Within r2SCAN+rVV10, Ag11Cd6HfSn5MoTe12Se12 in P1 (remark: the magnetic order is undecided) is found to have a maximum local magnetic moment of 0.65 μB, a magnetic polarization J of 0.01 T and an energy gain of the FM state over the most stable alternative spin configuration of 0.0 meV per magnetic atom.
Sc6Nb3C8 in P-1 was studied in DFT (r2SCAN), where its maximum local magnetic moment equals 0.04 μB, its magnetic polarization J equals 0.05 T and its abs((N_↑ − N_↓)/(N_↑ + N_↓)) at E_F equals 45 %.
Mn3Fe3Si2P in P-62m, No. 189 was studied in DFT (r2SCAN), where its maximum local magnetic moment equals 3.12 μB, its magnetic polarization J equals 1.54 T, its abs((N_↑ − N_↓)/(N_↑ + N_↓)) at E_F equals 54 % and its energy gain of the FM state over the most stable alternative spin configuration equals 106 meV per magnetic atom.
Within r2SCAN+rVV10, BaScSn in P4/nmm is found to have a maximum local magnetic moment of 0.46 μB, a magnetic polarization J of 0.00 T, an abs((N_↑ − N_↓)/(N_↑ + N_↓)) at E_F of 0.00 % and an energy gain of the FM state over the most stable alternative spin configuration of -6 meV per magnetic atom.
Ni10Pd6B in Im-3m, No. 229 was studied in DFT (r2SCAN), where its maximum local magnetic moment equals 1.02 μB, its magnetic polarization J equals 0.44 T and its abs((N_↑ − N_↓)/(N_↑ + N_↓)) at E_F equals 73 %.
WCo5 in P63/mmc was studied in DFT (r2SCAN), where its maximum local magnetic moment equals 2.09 μB, its magnetic polarization J equals 0.91 T, its abs((N_↑ − N_↓)/(N_↑ + N_↓)) at E_F equals 53 % and its energy gain of the FM state over the most stable alternative spin configuration equals 4 meV per magnetic atom.
Ti2CuHg2 in I4/mmm, No. 139 was studied in r2SCAN+rVV10, where its maximum local magnetic moment equals 0.89 μB, its magnetic polarization J equals 0.32 T, its abs((N_↑ − N_↓)/(N_↑ + N_↓)) at E_F equals 26 % and its energy gain of the FM state over the most stable alternative spin configuration equals 6 meV per magnetic atom.
Within DFT (r2SCAN), Ba2Gd5Sb3Te4 in R-3m, No. 166 (remark: the magnetic order is undecided) is found to have a maximum local magnetic moment of 7.11 μB, a magnetic polarization J of 0.00 T, an abs((N_↑ − N_↓)/(N_↑ + N_↓)) at E_F of 0.00 % and an energy gain of the FM state over the most stable alternative spin configuration of -10 meV per magnetic atom.
CaMnP4O12 in C2/c, No. 15 was studied in r2SCAN+U, where its maximum local magnetic moment equals 4.25 μB, its magnetic polarization J equals 0.00 T and its energy gain of the FM state over the most stable alternative spin configuration equals -2 meV per magnetic atom.
Within DFT (r2SCAN), Ba24Zr3RuO31S in P4mm, No. 99 is found to have a maximum local magnetic moment of 2.06 μB, a magnetic polarization J of 0.00 T and an energy gain of the FM state over the most stable alternative spin configuration of -1.6 meV per magnetic atom.
Li2MnTe2 in R3m was studied in DFT (r2SCAN), where its maximum local magnetic moment equals 4.33 μB, its magnetic polarization J equals 0.00 T and its energy gain of the FM state over the most stable alternative spin configuration equals -37.3 meV per magnetic atom.
Within r2SCAN+rVV10, FeW4(N3)23NF in P1 is found to have a maximum local magnetic moment of 3.45 μB, a magnetic polarization J of 0.00 T and an energy gain of the FM state over the most stable alternative spin configuration of -6 meV per magnetic atom.
Within DFT (r2SCAN), ytterbium tetraboride (YbB4) in P4/mbm, No. 127 (remark: the magnetic order is undecided) is found to have a maximum local magnetic moment of 0.26 μB, a magnetic polarization J of 0.00 T, an abs((N_↑ − N_↓)/(N_↑ + N_↓)) at E_F of 0.00 % and an energy gain of the FM state over the most stable alternative spin configuration of -2 meV per magnetic atom.
Within DFT (r2SCAN), FeNi7N in Pmma, No. 51 (remark: the magnetic order is undecided) is found to have a maximum local magnetic moment of 3.15 μB and an energy gain of the FM state over the most stable alternative spin configuration of -1 meV per magnetic atom.
Within DFT (r2SCAN), RbBa3Ir6O19 in P-3m1, No. 164 is found to have a maximum local magnetic moment of 0.54 μB, a magnetic polarization J of 0.02 T, an abs((N_↑ − N_↓)/(N_↑ + N_↓)) at E_F of 6 % and an energy gain of the FM state over the most stable alternative spin configuration of -13 meV per magnetic atom.
Within DFT (r2SCAN), ScZr2VN4 in Cmmm, No. 65 is found to have a maximum local magnetic moment of 1.76 μB, a magnetic polarization J of 0.00 T, an abs((N_↑ − N_↓)/(N_↑ + N_↓)) at E_F of 0.00 % and an energy gain of the FM state over the most stable alternative spin configuration of -35.1 meV per magnetic atom.
Within DFT (r2SCAN), BaW3N6 in P-62m, No. 189 (remark: the magnetic order is undecided) is found to have a maximum local magnetic moment of 0.14 μB, a magnetic polarization J of 0.00 T, an abs((N_↑ − N_↓)/(N_↑ + N_↓)) at E_F of 0.00 % and an energy gain of the FM state over the most stable alternative spin configuration of -2 meV per magnetic atom.
V5Mn4Fe2 in P4/mmm, No. 123 was studied in DFT (r2SCAN), where its maximum local magnetic moment equals 2.70 μB, its magnetic polarization J equals 0.34 T and its abs((N_↑ − N_↓)/(N_↑ + N_↓)) at E_F equals 10 %.
KFe4B4 in P42/n was studied in DFT (r2SCAN), where its maximum local magnetic moment equals 1.86 μB, its magnetic polarization J equals 0.00 T, its abs((N_↑ − N_↓)/(N_↑ + N_↓)) at E_F equals 0.00 % and its energy gain of the FM state over the most stable alternative spin configuration equals -38 meV per magnetic atom.
Ba3Fe2O6 in I4/mmm, No. 139 was studied in r2SCAN+U, where its maximum local magnetic moment equals 3.72 μB, its magnetic polarization J equals 0.00 T and its energy gain of the FM state over the most stable alternative spin configuration equals -168 meV per magnetic atom.
Within DFT (r2SCAN), NaY11Zr3TcO24 in P1, No. 1 (remark: the magnetic order is undecided) is found to have a maximum local magnetic moment of 1.75 μB.
Sr2RuO5 in Pnma was studied in DFT (r2SCAN), where its maximum local magnetic moment equals 0.93 μB, its magnetic polarization J equals 0.00 T and its energy gain of the FM state over the most stable alternative spin configuration equals -21 meV per magnetic atom.
Within r2SCAN+U, Ba2Sr2Ni8V7MoO32 in P1, No. 1 is found to have a maximum local magnetic moment of 1.69 μB, a magnetic polarization J of 0.00 T and an energy gain of the FM state over the most stable alternative spin configuration of -8 meV per magnetic atom.
AlCrO3 in R32, No. 155 was studied in DFT (r2SCAN), where its maximum local magnetic moment equals 2.37 μB, its magnetic polarization J equals 0.00 T and its energy gain of the FM state over the most stable alternative spin configuration equals -47 meV per magnetic atom.
Within DFT (r2SCAN), CoIrSi in Pnma, No. 62 is found to have a maximum local magnetic moment of 1.45 μB, a magnetic polarization J of 0.44 T, an abs((N_↑ − N_↓)/(N_↑ + N_↓)) at E_F of 22 % and an energy gain of the FM state over the most stable alternative spin configuration of 6 meV per magnetic atom.
Cu29O16 in R-3m was studied in DFT (r2SCAN) (remark: the magnetic order is undecided), where its maximum local magnetic moment equals 0.08 μB, its magnetic polarization J equals 0.03 T, its abs((N_↑ − N_↓)/(N_↑ + N_↓)) at E_F equals 36 % and its energy gain of the FM state over the most stable alternative spin configuration equals 0.0 meV per magnetic atom.
Within DFT (r2SCAN), V12Ni8GeSi3 in R-3m, No. 166 is found to have a maximum local magnetic moment of 1.26 μB, a magnetic polarization J of 0.79 T, an abs((N_↑ − N_↓)/(N_↑ + N_↓)) at E_F of 7 % and an energy gain of the FM state over the most stable alternative spin configuration of 16 meV per magnetic atom.
Ni40IrTe32 in Pm, No. 6 was studied in DFT (r2SCAN) (remark: the magnetic order is undecided), where its maximum local magnetic moment equals 0.55 μB, its magnetic polarization J equals 0.00 T, its abs((N_↑ − N_↓)/(N_↑ + N_↓)) at E_F equals 6 % and its energy gain of the FM state over the most stable alternative spin configuration equals -4 meV per magnetic atom.
Within DFT (r2SCAN), Mn3Bi2S2 in I213 is found to have a maximum local magnetic moment of 3.70 μB, a magnetic polarization J of 0.82 T, an abs((N_↑ − N_↓)/(N_↑ + N_↓)) at E_F of 96 % and an energy gain of the FM state over the most stable alternative spin configuration of 73 meV per magnetic atom.
ThV2Si2N in P4/mmm, No. 123 was studied in DFT (r2SCAN), where its maximum local magnetic moment equals 0.66 μB, its magnetic polarization J equals 0.00 T, its abs((N_↑ − N_↓)/(N_↑ + N_↓)) at E_F equals 0.00 % and its energy gain of the FM state over the most stable alternative spin configuration equals -14 meV per magnetic atom.
Within DFT (r2SCAN), TaNb3Co2Si4 in Pmm2, No. 25 (remark: the magnetic order is undecided) is found to have a maximum local magnetic moment of 0.26 μB, a magnetic polarization J of 0.04 T, an abs((N_↑ − N_↓)/(N_↑ + N_↓)) at E_F of 18 % and an energy gain of the FM state over the most stable alternative spin configuration of 0.0 meV per magnetic atom.
2H-niobium diselenide in P63/mmc, No. 194 was studied in r2SCAN+rVV10 (remark: the magnetic order is undecided), where its maximum local magnetic moment equals 0.54 μB, its magnetic polarization J equals 0.15 T, its abs((N_↑ − N_↓)/(N_↑ + N_↓)) at E_F equals 55 % and its energy gain of the FM state over the most stable alternative spin configuration equals 2 meV per magnetic atom.